At the rev-vdW-DF2 level, RuO(C₂H₅)F₃* dissociation to RuO(C₂H₄)F₃* + H* at the (0001) surface of ruthenium shows a d(C–H) at the transition state for the bond being cleaved of 1.61 Å, an abs(ν_imag) at the TS, rigid slab of 909 1/cm, a net charge on the adsorbate at the saddle point (Bader partitioning) of -1.67 e and a ZPVE correction to the forward barrier height of -0.16 eV.
According to rev-vdW-DF2, the bond-breaking step that turns adsorbed CH₃O into adsorbed HCHO plus hydrogen adatom on Al/Ir-terminated IrAl(110) has a d(C–H) at the transition state for the bond being cleaved of 1.47 Å, an abs(ν_imag) at the TS, rigid slab of 760 1/cm, a net charge on the adsorbate at the saddle point (Bader partitioning) of -0.71 e and a ZPVE correction to the forward barrier height of -0.14 eV.
According to rev-vdW-DF2, hydrogen transfer from adsorbed CH₂NH to the Si-terminated HfSi(210) surface (b < c < a setting) to form adsorbed CHNH has a d(C–H) at the transition state for the bond being cleaved of 1.65 Å, an abs(ν_imag) at the TS, rigid slab of 955 1/cm, a net charge on the adsorbate at the saddle point (Bader partitioning) of -1.48 e and a ZPVE correction to the forward barrier height of -0.16 eV.
According to rev-vdW-DF2, the reaction Mo(N(CH3)2)4* → Mo(CH3NCH2)(N(CH3)2)3* + H* on Mo(110) has a d(C–H) at the transition state for the bond being cleaved of 1.51 Å, an abs(ν_imag) at the TS, rigid slab of 1071 1/cm, a net charge on the adsorbate at the saddle point (Bader partitioning) of -0.82 e and a ZPVE correction to the forward barrier height of -0.15 eV.
At the rev-vdW-DF2 level, the surface reaction C5H5* → cyclo[CCHCHCHCH]* + H* on TaSi₂(101̄2) (Si termination) shows a d(C–H) at the transition state for the bond being cleaved of 1.53 Å, an abs(ν_imag) at the TS, rigid slab of 1000 1/cm, a net charge on the adsorbate at the saddle point (Bader partitioning) of -1.00 e and a ZPVE correction to the forward barrier height of -0.16 eV.
At the rev-vdW-DF2 level, the reaction CH3NCH2* → CH3NCH* + H* on Si-terminated Mo3Si(110) shows a d(C–H) at the transition state for the bond being cleaved of 1.58 Å, an abs(ν_imag) at the TS, rigid slab of 622 1/cm, a net charge on the adsorbate at the saddle point (Bader partitioning) of -1.01 e and a ZPVE correction to the forward barrier height of -0.17 eV.
According to rev-vdW-DF2, the formation of CH₃CC* and H* from CH₃CCH* on the Mo/N-terminated β-Mo₂N(001) slab has a d(C–H) at the transition state for the bond being cleaved of 1.54 Å, an abs(ν_imag) at the TS, rigid slab of 765 1/cm, a net charge on the adsorbate at the saddle point (Bader partitioning) of -1.04 e and a ZPVE correction to the forward barrier height of -0.10 eV.
At the rev-vdW-DF2 level, the reaction Rh(CH2CHCHCH2)(Cp)* → Rh(cyclo[CCHCHCHCH])(CH2CHCHCH2)* + H* on Rh(111) shows a d(C–H) at the transition state for the bond being cleaved of 1.60 Å, an abs(ν_imag) at the TS, rigid slab of 780 1/cm, a net charge on the adsorbate at the saddle point (Bader partitioning) of -0.07 e and a ZPVE correction to the forward barrier height of -0.15 eV.